First-principles data

| Compound | Symmetry | Case | Theory | Remark | Result |
|---|---|---|---|---|---|
| Rb2K2LiAgAs2 | P-1 | - | HLE16 | doubtful | hole mass (harmonic mean over directions) 6.679 m_e |
| V3W3Cr2(010) | No. 71 | 8.5 Å slab | HSE | doubtful: it includes the strain energy of another functional's geometry | surface energy 3.39 J/m2 |